r²SCAN run on Re3B4(110) surface (Cmcm, #63) finished: work function Φ = 4.81 eV
r²SCAN run on Cu11As(20-21) surface (P-3m1, #164) finished: work function Φ = 4.83 eV